formula  symmetry  case  theory  remark  a_iso(²⁷Al) [MHz]  ²⁷Al anisotropic hyperfine constant b (A∥ = a + 2b) [MHz]
aluminum nitride (AlN)  -  Ga at the Al position paired with a vacancy on the N sublattice, charge -2, spin 1/2, about Cs symmetry, nucleus: Al with 3 N at 1.94 to 1.96 Å, 2.71 Å from the atom with the most spin, mean of 2 alike  r²SCAN on HSE06 geometries  the isotropic part lacks core polarization  311  20.7
theta-alumina  C2/m, no. 12  Si at the Al position paired with a vacancy on the O sublattice, charge 0, spin 1/2, on the Al site with 4 O at a mean 1.77 Å and the O site with 3 Al at a mean 1.79 Å, about C1 symmetry, nucleus: Al with 3 O at 1.81 to 1.87 Å and 1 Si at 2.45 Å, 2.99 Å from the atom with the most spin  PBEsol on HSE06 geometries  the isotropic part lacks core polarization  46.7  17.1